Crystal	System	Functional	Remark	Result
La2O3 glass	reaction La-O + H2 → La-H + H-O of one molecule with one La-O bond, at a typical 2.86 Å La–O bond (attacked La with CN = 8 to O, leaving O bound to 4 La, angles 92°, 93° and 159° to the bond), bare site without the molecule	r2SCAN+rVV10	a learned potential made the glass	QTAIM charge of the attacked La center 2.10 e; QTAIM charge of the leaving O atom -1.37 e
La2Hf2O7 glass	reaction La-O + H2O → La-OH + H-O of one molecule with one La-O bond, at one 2.42 Å bond picked for a low transition state, with the attacked La bonded to 6 O, and the leaving O to 1 Hf and 2 La at angles of 104° and 131° to the bond, at the transition state	r2SCAN+rVV10	a learned potential made the glass; other bonds change too; the attacked bond doesn't fully break	QTAIM charge of the attacked La center 2.19 e; QTAIM charge of the leaving O atom -1.33 e; AIM charge on the oxygen atom from the reactant molecule -1.34 e; transferred-H Bader charge 0.62 e